Computed values

When ZrTi2N3 (No. 164) (17% unlike-species pairs, P-3m1 ordering) is calculated with DFT-PBEsol, the formation energy is -1.92 eV per atom.
We ran WC on CuCdInO3 (No. 156) (remark: doubtful: it includes the strain energy of another functional's geometry) and found that its formation energy is -0.92 eV per atom.